We ran r2SCAN meta-GGA on a neutral zinc vacancy defect (next to 1 Co, 2 Mg and 9 Zn) in MgCoZn<sub>11</sub> (P-1) (calculated in a cell of 26 atoms) and found that its mean outward shift of the defect site's first shell of neighbours is -0.076 Å and its largest shift of a host atom is 0.515 Å. We ran WC on PdNi<sub>2</sub>Ag<sub>3</sub>In<sub>9</sub> (P3m1) and found that its density of states within about 0.4 eV of the Fermi level is 0.318 states/eV per atom. We ran DFT (PBEsol) on Ag substituting for Cu in GeCu2O4 (C2/c) (1 in 8) (remark: doubtful: it relaxed to a cell whose proportions differ from the given one's by over 8%) and found that its substitution energy is 1.31 eV. We ran r2SCAN meta-GGA on a sodium substitutional on magnesium (site 1 of 2) in Mg<sub>3</sub>In<sub>2</sub>Ge<sub>3</sub>N<sub>8</sub> (P-4) (1-in-6 replacement) and found that its substitution energy is 3.10 eV. When a (100) film of Hf3Si (about 11 Å thick, with Zr for the outermost Hf) is calculated with DFT (PBEsol), the work function is 3.67 eV. We ran r2SCAN meta-GGA on PuSbTe (P4/nmm) and found that its magnetic moment is 1.63 μB per atom. When a neutral barium self-interstitial in K<sub>2</sub>BaTa<sub>3</sub>O<sub>9</sub> (P-3m1) (vs. pure elements, 30 atoms/cell) is calculated with r2SCAN meta-GGA (remark: doubtful), the formation energy is 4.92 eV. When the (111) surface of Ti3Ga (Pm-3m) (9.2 Å film) is calculated with r2SCAN meta-GGA, the work function is 4.29 eV. When the M-type YTaO<sub>4</sub>(110) surface (film thickness 14.2 Å) is calculated with r2SCAN meta-GGA, the electron affinity is 1.03 eV. When CsBrCl2 (P63/mmc) is calculated with r2SCAN+D4 (remark: doubtful: it includes the strain energy of another functional's geometry), the formation energy is -1.28 eV per atom. We ran HSE12s on the (100) surface of W2P3 (C2/m) (10.4 Å film) and found that its work function is 5.58 eV. When the (100) surface of Ir3RhAl4 (I4/mmm) (10.6 Å film) is calculated with DFT (PBEsol), the surface energy is 2.09 J/m². When SrPb<sub>2</sub>Te<sub>2</sub>Se (Immm) is calculated with r2SCAN meta-GGA, the shear modulus (Hill average) is 23.25 GPa, the Young's modulus (Hill average) is 58.95 GPa, the energy of mixing from SrPb2Te3 and SrPb2Se3 in the Immm structure is 16.02 meV/atom, the Poisson's ratio (Hill average) is 0.268, the longitudinal speed of sound in a polycrystal is 3.280 km/s and the transverse speed of sound in a polycrystal is 1.847 km/s. When B substituting for C (next to 3 Hf, 1 Nb and 2 Ta) in Hf3Ta4NbC8 (P2/m) (1 in 16) is calculated with PET-OMat-S (machine-learned potential), the substitution energy is 0.46 eV. We ran r2SCAN meta-GGA on a neutral copper vacancy defect (next to 3 As) in Ca<sub>2</sub>Cu<sub>2</sub>AsSb (P-6m2) (calculated in a cell of 24 atoms) and found that its mean outward shift of the defect site's first shell of neighbours is 0.029 Å and its largest shift of a host atom is 0.116 Å. We ran HSE06 hybrid DFT on a neutral Pt-on-Rh antisite in RhPtGa4 (P4/mmm) (48-atom cell) (remark: doubtful) and found that its density of states within about 0.4 eV of the Fermi level is 0.385 states/eV per atom. We ran HISS+SOC on the LuNbO<sub>4</sub>(001) surface (C2/m) (film thickness 6.7 Å) (remark: doubtful: it includes the strain energy of another functional's geometry) and found that its surface energy is 1.17 J/m². When Bi<sub>3</sub>As<sub>5</sub>Se<sub>12</sub> (Pm) is calculated with r2SCAN meta-GGA, the hole mass (harmonic mean over directions) is 1.087 m_e. We ran LAK on a neutral antimony vacancy defect (next to 1 Se and 5 Te) in a sheet of Sb<sub>6</sub>SeTe<sub>8</sub> (calculated in a cell of 30 atoms) and found that its work function is 4.64 eV. When a zinc substitutional on copper in Pd<sub>2</sub>Cu (I4/mmm) (1-in-9 replacement) is calculated with r2SCAN meta-GGA, the substitution energy is -1.19 eV. We ran DFT-LDA on the thortveitite-type Sc<sub>2</sub>Ge<sub>2</sub>O<sub>7</sub>(110) surface (film thickness 5.1 Å) and found that its electron affinity is 3.66 eV. When Tl substituting for Ga in ZrAuGaSn (Pmmm) (1 in 8) is calculated with MACE-MPA-0 (machine-learned potential), the substitution energy is 0.94 eV. When SrPt<sub>3</sub>Si<sub>2</sub> (P6<sub>3</sub>/mmc) is calculated with HSE06 hybrid DFT (remark: doubtful), the density of states within about 0.4 eV of the Fermi level is 0.364 states/eV per atom. When B substituting for Ga (site 6 of 6) in In2Ga6P7As (R3m) (1 in 18) is calculated with r2SCAN meta-GGA, the lattice constant a is 3.924 Å, the lattice constant c is 77.29 Å, the mean distance from the doped site to its 4 nearest neighbours is 2.099 Å and the change in volume per atom is -1.942 %. We ran r2SCAN+SOC on a neutral silver vacancy defect (next to 4 Ag and 8 Au) in Au<sub>7</sub>Ag<sub>5</sub> (C2/m) (calculated in a cell of 36 atoms) and found that its density of states within about 0.4 eV of the Fermi level is 0.262 states/eV per atom. When CoSeBr (Pmmn) is calculated with PBEsol+DMFT, the largest lasting moment of a d shell in the paramagnet is 0.174 μB and the largest instantaneous moment of a d shell is 1.360 μB. We ran r2SCAN0 on CuGe<sub>2</sub>P<sub>3</sub> (Cc) and found that its calculated widest gap near the Fermi level is 1.438 eV and its calculated gap between filled and empty levels is 1.438 eV. Experiment gives CuGe2P3 (phase not stated) a band gap of 0.9 eV (298 K). We ran DFT (PBEsol) on a neutral cobalt antisite on the antimony site (site 2 of 3) in Co<sub>4</sub>AsSb<sub>3</sub> (Pmm2) (calculated in a cell of 32 atoms) and found that its density of states within about 0.4 eV of the Fermi level is 0.836 states/eV per atom, its spin polarisation near the Fermi level is -13.10 %, its net spin moment of the cell is 3.533 μB and its largest spin moment on one atom is 1.969 μB. We ran r2SCAN+SOC on a hafnium substitutional on indium in PtIn<sub>2</sub> (Fm-3m) (1-in-16 replacement) and found that its density of states within about 0.4 eV of the Fermi level is 0.438 states/eV per atom. When a zinc substitutional on gallium in MgIn<sub>9</sub>Ga<sub>2</sub> (P4/mmm) (1-in-4 replacement) is calculated with r2SCAN meta-GGA (remark: doubtful: the k-mesh, or the interpolation on it, may be too coarse), the lattice constant a is 4.560 Å and the lattice constant c is 13.93 Å. When BaLa<sub>3</sub>Mg<sub>10</sub>Si<sub>6</sub> (I4mm) is calculated with DFT (PBEsol), the volume is 22.8 Å³ per atom. We ran r2SCAN+rVV10 on NiSe<sub>4</sub>S<sub>2</sub>F<sub>2</sub> (Cm) (remark: doubtful: it includes the strain energy of another functional's geometry) and found that its energy of mixing from NiS6F2 and NiSe6F2 in the P-1 structure is 13.61 meV/atom.